[B2GP-PLYP-D3(BJ)//ωB97X-D3(BJ)] F⁻ + Y channel in DEA to gaseous YF (remark: not checked against measurements; an atom's spin-orbit lowering may be too small): thermochemical threshold at 0 K = 3.57 eV